formula & system & method & d$_{TS}$(C-O), breaking bond [angstrom] & ν‡ (magnitude of the imaginary frequency, fixed slab) [cm⁻¹] & net Bader charge of the adsorbate at the transition state [e] & E$_{ZPE}$(TS) − E$_{ZPE}$(IS) [eV] \\
\hline
reaction HCOOH* → HCO* + OH* on Ru(10-15) precovered with 2.4 Me-amd per nm² & 1.69 nm² cell, Me-amd: N,N'-dimethylacetamidinate & rev-vdW-DF2 & 2.04 & 206 & -0.86 & -0.06 \\
CCCHCHCO(ads) → CCHCHCC(ads) + O(ads) on the Rh(100) surface & - & rev-vdW-DF2 & 2.09 & 344 & -1.28 & -0.05 \\